Simulation summary

According to isotropic Eliashberg theory in r2SCAN, Sr2CaRh (space group Cmcm, no. 63) has a superconducting temperature by isotropic Eliashberg theory in r2SCAN, with any correction for spin-orbit coupling of 0.0 K. At the isotropic Eliashberg theory in r2SCAN level, CaCu4P2 (space group P42/mnm, no. 136) shows a superconducting temperature by isotropic Eliashberg theory in r2SCAN, with any correction for spin-orbit coupling of 0.0 K. According to isotropic Eliashberg theory in r2SCAN, SrPd5 (space group P6/mmm) has a superconducting temperature by isotropic Eliashberg theory in r2SCAN, with any correction for spin-orbit coupling of 0.1 K. According to Eliashberg theory (on r2SCAN's linear response, with PBEsol's spin-orbit correction), HfTaN (space group P3m1) (spin-orbit: if heavy) has a superconducting temperature by isotropic Eliashberg theory in r2SCAN, with any correction for spin-orbit coupling of 0.0 K, a superconducting temperature by anisotropic Eliashberg theory in r2SCAN, with any correction for spin-orbit coupling of 0.0 K, an electron-phonon coupling λ of 0.22, a logarithmic mean energy of the phonons that couple of 23.5 meV, a Sommerfeld coefficient γ in r2SCAN, with any correction for spin-orbit coupling of 1.61 mJ/(mol K²) and a product of λ and the phonons' mean square energy in r2SCAN, with any correction for spin-orbit coupling of 300 meV². At the isotropic Eliashberg theory in r2SCAN level, Zr3Ru4In (space group Im-3m, no. 229) (spin-orbit: if heavy) shows a superconducting temperature by isotropic Eliashberg theory in r2SCAN, with any correction for spin-orbit coupling of 0.0 K. At the isotropic Eliashberg theory in r2SCAN level, Ca5Rh2 (space group C2/c, no. 15) shows a superconducting temperature by isotropic Eliashberg theory in r2SCAN, with any correction for spin-orbit coupling of 0.0 K. At the isotropic Eliashberg theory in r2SCAN level, Sc4S3 (space group R-3m, no. 166) (spin-orbit: if heavy) shows a superconducting temperature by isotropic Eliashberg theory in r2SCAN, with any correction for spin-orbit coupling of 0.2 K. At the isotropic Eliashberg theory in r2SCAN level, Sc3SiSe2 (space group C2/c, no. 15) shows a superconducting temperature by isotropic Eliashberg theory in r2SCAN, with any correction for spin-orbit coupling of 0.0 K. According to isotropic Eliashberg theory in r2SCAN, GaTi3N2 (space group P63/mmc, no. 194) has a superconducting temperature by isotropic Eliashberg theory in r2SCAN, with any correction for spin-orbit coupling of 5.3 K. According to isotropic Eliashberg theory in r2SCAN, Ti4Rh7Ge6 (space group Im-3m, no. 229) has a superconducting temperature by isotropic Eliashberg theory in r2SCAN, with any correction for spin-orbit coupling of 0.0 K. At the isotropic Eliashberg theory in r2SCAN level, Ti3SiN2 (space group P63/mmc, no. 194) shows a superconducting temperature by isotropic Eliashberg theory in r2SCAN, with any correction for spin-orbit coupling of 3.0 K. At the isotropic Eliashberg theory in r2SCAN level, Fe2P-type Pd2Ge shows a superconducting temperature by isotropic Eliashberg theory in r2SCAN, with any correction for spin-orbit coupling of 0.0 K. According to isotropic Eliashberg theory in r2SCAN, ScAl2Ge (space group I4/mmm, no. 139) has a superconducting temperature by isotropic Eliashberg theory in r2SCAN, with any correction for spin-orbit coupling of 0.0 K. At the Eliashberg theory (on r2SCAN's linear response, with PBEsol's spin-orbit correction) level, Hf2PbC (space group P63/mmc) (spin-orbit: if heavy) shows a superconducting temperature by isotropic Eliashberg theory in r2SCAN, with any correction for spin-orbit coupling of 0.4 K, a superconducting temperature by anisotropic Eliashberg theory in r2SCAN, with any correction for spin-orbit coupling of 0.5 K, an electron-phonon coupling λ of 0.41, a logarithmic mean energy of the phonons that couple of 15.2 meV, a Sommerfeld coefficient γ in r2SCAN, with any correction for spin-orbit coupling of 4.93 mJ/(mol K²) and a London penetration depth without defects in r2SCAN, with any correction for spin-orbit coupling of 47 nm. According to isotropic Eliashberg theory in r2SCAN, CoIn3 (space group P42/mnm, no. 136) has a superconducting temperature by isotropic Eliashberg theory in r2SCAN, with any correction for spin-orbit coupling of 0.0 K. At the isotropic Eliashberg theory in r2SCAN level, CaPdIn (space group P-62m, no. 189) (spin-orbit: if heavy) shows a superconducting temperature by isotropic Eliashberg theory in r2SCAN, with any correction for spin-orbit coupling of 0.8 K. According to isotropic Eliashberg theory in r2SCAN, Cs3Ag7 (space group Cmmm, no. 65) has a superconducting temperature by isotropic Eliashberg theory in r2SCAN, with any correction for spin-orbit coupling of 0.0 K. According to Eliashberg theory (on r2SCAN's linear response, with PBEsol's spin-orbit correction), In2Te (space group R-3m) (spin-orbit: if heavy) has a superconducting temperature by isotropic Eliashberg theory in r2SCAN, with any correction for spin-orbit coupling of 3.1 K, a superconducting temperature by anisotropic Eliashberg theory in r2SCAN, with any correction for spin-orbit coupling of 3.3 K, an electron-phonon coupling λ of 0.82, a logarithmic mean energy of the phonons that couple of 7.0 meV, a Sommerfeld coefficient γ in r2SCAN, with any correction for spin-orbit coupling of 4.75 mJ/(mol K²) and a London penetration depth without defects in r2SCAN, with any correction for spin-orbit coupling of 72 nm. At the isotropic Eliashberg theory in r2SCAN level, Pd3S4 (space group Fd-3m) shows a superconducting temperature by isotropic Eliashberg theory in r2SCAN, with any correction for spin-orbit coupling of 0.0 K. According to isotropic Eliashberg theory in r2SCAN, NaAgAs (space group Imm2, no. 44) has a superconducting temperature by isotropic Eliashberg theory in r2SCAN, with any correction for spin-orbit coupling of 0.0 K. At the isotropic Eliashberg theory in r2SCAN level, Ti4Co7Si6 (space group Im-3m, no. 229) shows a superconducting temperature by isotropic Eliashberg theory in r2SCAN, with any correction for spin-orbit coupling of 0.0 K. At the isotropic Eliashberg theory in r2SCAN level, Y3NiZn3Ge2 (space group P-62m) shows a superconducting temperature by isotropic Eliashberg theory in r2SCAN, with any correction for spin-orbit coupling of 0.1 K. According to isotropic Eliashberg theory in r2SCAN, LaZn4 (space group Cmcm) has a superconducting temperature by isotropic Eliashberg theory in r2SCAN, with any correction for spin-orbit coupling of 1.0 K. At the isotropic Eliashberg theory in r2SCAN level, Sc4GaS3 (space group R-3m) (spin-orbit: if heavy) shows a superconducting temperature by isotropic Eliashberg theory in r2SCAN, with any correction for spin-orbit coupling of 1.7 K.